Calculated properties

r²SCANh predicts that tetragonal Ba2Fe2OS2F2 [I4/mmm, tetragonal] has a ΔEf of -2.48 eV/atom.